Rh3SrO6 in Cmcm, #63
functional: r2SCAN meta-GGA
remark: the magnetic order is undecided
total magnetic moment per atom: 0.00 μB/atom

Ti5ScN4 in Pmmm, #47
functional: r2SCAN meta-GGA
total magnetic moment per atom: 0.00 μB/atom

InNi2Nd2 in Cmmm, #65
functional: r2SCAN meta-GGA
remark: 4f moments left out
total magnetic moment per atom: 0.00 μB/atom

ScAl3N4 in Pmn21
functional: r2SCAN meta-GGA
total magnetic moment per atom: 0.00 μB/atom

CoVGe in Pnma, #62
functional: r2SCAN meta-GGA
total magnetic moment per atom: 0.00 μB/atom

Pd16Zr6Ge7 in Fm-3m, #225
functional: r2SCAN meta-GGA
total magnetic moment per atom: 0.00 μB/atom

LaIrSe3 in Pnma
functional: r²SCAN+rVV10
total magnetic moment per atom: 0.00 μB/atom

SnSb2I2 in P-3m1, #164
functional: r²SCAN+rVV10
total magnetic moment per atom: 0.00 μB/atom